DFT results

- aqueous reaction H2O2 + H14OSi9 (SMILES O[Si]12[SiH2][SiH]3[SiH2][SiH]([SiH2][SiH]1[SiH2]3)[SiH2]2) → H2O + H14O2Si9 (SMILES O[Si]12O[SiH2][SiH]3[SiH2][SiH]([SiH2][SiH]1[SiH2]3)[SiH2]2), undissociated species, c = 1 mol/L, pure H2O as implicit solvent only: DLPNO-CCSD(T)/CBS//B3LYP-D4 plus ωB97M-V/SMD solvation (remark: checked against only a few measurements) G(products) − G(reactants) at 25 °C -513.6 kJ mol⁻¹
- Sc-doped wurtzite GaN with Sc on 33.3% of cation sites, biaxially strained (-3%) (0001) film, single Ga32Sc16N48 SQS, coherent polarization reversal through the layered hexagonal phase: LDA (remark: the same calculation in r2SCAN+rVV10 missed its lab check; real films switch at far lower fields) ideal coercive field from the steepest point of the switching energy profile, forward 40.0 MV/cm, intrinsic coercive field from the maximum slope of the switching path, backward 43.0 MV/cm
- gas-phase dissociative electron attachment e⁻ + Ni(OH)(acac) → Ni(OH)⁻ + acac, acac: acetylacetonato: ωB97M-V//ωB97X-D3(BJ) (remark: not checked against measurements; a ground state's spin is unsure) thermochemical onset at 0 K 3.15 eV
- amorphous 2:1:1 indium-gallium-zinc oxide, Ga atom (bonded to 4 O at 1.84 to 1.91 Å), defect-free, melt-quenched sample 4: LAK on r2SCAN geometries (remark: such values missed their lab check; a learned potential made the glass) gallium-71 quadrupolar coupling C_Q 12.1 MHz
- thermal ALD of NiAl on Al/Ni-terminated NiAl(110) from Ni(tmeda)Cl2, then Al(C2H5)3, doses: 10 Pa for 2 s then 100 Pa for 10 s, with 5 s purges, tmeda: tetramethylethylenediamine: a mean-field microkinetic model on r2SCAN+rVV10//rev-vdW-DF2 (worse than guessing on published processes) (remark: this model missed its lab check; the model has no sink for the precursor's carbon, so any that stays limits growth; the precursor may be bound too weakly, as this method favours another spin; no growth of NiAl, with solid C favoured; that may be false, as this functional puts deposition too far uphill) net growth per cycle of aluminum at a deposition temperature of 100 °C 0.00 atoms/nm², net growth per cycle of nickel at a deposition temperature of 100 °C 0.00 atoms/nm², net growth per cycle of aluminum at a deposition temperature of 200 °C 0.00 atoms/nm², net growth per cycle of nickel at a deposition temperature of 200 °C 0.00 atoms/nm²
- bare RuAl(110), surface Al atom (bonded to 6 Ru and 4 Al, and to Cl of the adsorbate; level with the adsorbate-free surface's top heavy atom) beside reacted SiH2Cl2 (split into ClSi (on Ru), 2 × H (on Ru) and Cl (on Al and Ru)), coverage 1.00 per nm²: r2SCAN ΔSCF on r2SCAN+rVV10 geometries (remark: its lab check passed, but had no case like this; other products may be lower) XPS chemical shift of Al 2p3/2 from the substrate component 1.02 eV, Al 2p3/2 initial-state shift vs. the substrate line 1.04 eV, Al 2p3/2 core-level shift from the substrate line (final-state part only) -0.02 eV
- the gas-phase reaction Ru(CO)4(N2) → Ru(CO)3(N2) + CO: ωB97M(2)//PBE0-D3(BJ) (remark: this method missed its lab check) DH_298 (bond dissociation enthalpy) 118.3 kJ mol⁻¹
- Al substituting for Si at the (211) twin boundary in C11b WSi2, substituting for Si 1.2 Å from the boundary plane, one solute atom per 0.85 nm²: r2SCAN (remark: not checked against measurements) solute segregation energy, referenced to a substitutional site in bulk WSi2 (negative values favour segregation) 0.05 eV
- gas-phase reaction Ir(iPr-amd)(CO)2 → Ir(CO)2 + iPr-amd, iPr-amd: N,N'-diisopropylacetamidinato: PBE0-D3(BJ) d_min(Ir-N) to the leaving ligand in the reactant 2.070 Å, largest Ir-N separation between the centre and the leaving ligand in the reactant 2.076 Å, total Wiberg-Mayer bond order to the leaving ligand 0.81, net Bader charge on the leaving group in the reactant -0.38 e, D_e to unrelaxed fragments 568 kJ mol⁻¹
- amorphous 1:3:2 indium-gallium-zinc oxide, O atom (bonded to 1 In and 2 Ga at 1.82 to 2.16 Å), defect-free, melt-quenched sample 1: HSE06 on r2SCAN geometries (remark: such values missed their lab check; a learned potential made the glass) ¹⁷O QCC (C_Q) 4.17 MHz
- Zn-Nb co-doped wurtzite GaN with 8.33% Zn and 4.17% Nb on the cation sites, no applied stress, one SQS realization with cell contents Ga42Zn4Nb2N48: r2SCAN+rVV10 (Z*_11 + Z*_22)/2 of N, mean, with axis 3 along c -2.66 e, mean Born effective charge of nitrogen parallel to the c axis -2.81 e
- palladium (space group Fm-3m, cubic), sheared along [11-2] on (111), cell otherwise free to relax: r2SCAN (remark: a lower, probably false magnetic state was set aside) length of the most stretched Pd–Pd bond at 14% shear strain 2.933 Å, length of the most stretched Pd–Pd bond at 17.5% shear strain 2.979 Å, length of the most stretched Pd–Pd bond at 18.4% shear strain 2.990 Å, length of the most stretched Pd–Pd bond at 19.2% shear strain 3.002 Å, length of the most stretched Pd–Pd bond at 21% shear strain 3.026 Å, length of the most stretched Pd–Pd bond at 24.5% shear strain 3.078 Å
- reduced-density amorphous InGaZnO4 (ρ = 4.75 g cm⁻³), Ga atom (bonded to 4 O; 3.77 Å from the defect) at an O vacancy holding one H (charge -1; as H on metal; the missing O was bonded to 2 In, 1 Ga and 1 Zn; nearest metals Ga at 1.7 Å, Zn at 2.6 Å, In at 2.6 Å, In at 3.0 Å and Zn at 3.4 Å): HSE06 on r2SCAN geometries (remark: such values missed their lab check; a learned potential made the glass; it may ionize in a larger cell; metals trap two of the electrons, and in HSE06 such forms are almost never as stable as charge +1; includes a lasting rearrangement of the glass) gallium-71 quadrupolar coupling C_Q -19.3 MHz
- tetragonal (P42/nmc) HfO2 doped with 6.25 at.% Si (cation basis), no applied stress, one SQS realization with cell contents Hf30Si2O64: r2SCAN+rVV10 (remark: the tetragonal cell is distorted, and is tetragonal only on average) Bader charge of Si (average) 3.31 e, Bader charge of Hf (average) 2.74 e, Bader charge of O (average) -1.39 e
- Al at the Σ11 (113)[1-10] symmetric tilt grain boundary in fcc Ir, substituting for Ir, 1.17 solute atoms per nm²: PBEsol+SOC + Landauer transport (remark: the same calculation in r2SCAN missed its lab check on pure metals' clean boundaries; may not be converged) increase in resistance-area product over the clean boundary 0.072 fΩ m², AR 0.400 fΩ m², mean reflection coefficient for electrons 43.7 %, area-normalized Landauer conductance 1.092 ×10¹⁵ S/m²
- wurtzite GaN with Be on 16.7% of the cation sites and Ti on 16.7% of the cation sites, stress-free, one quasi-random Ga32Be8Ti8N48 cell: r2SCAN+rVV10 (remark: not checked against measurements) static dielectric constant in the c-plane, strain-clamped 11.46, static dielectric constant along c at fixed strain 13.84